Calculated properties

Al2ZnMgSc4 [R-3m] by r²SCAN => Fermi-level DOS projected onto Sc 3d orbitals (per eV per Sc atom) 1.04, Fermi-level DOS projected onto Zn 3d orbitals (per eV per Zn atom) 0.021, Fermi-level DOS projected onto Al 3p orbitals (per eV per Al atom) 0.077
TcBr3 (technetium(III) bromide) [Pmmn] by r2SCAN+rVV10 => electron band mass 2.10 m0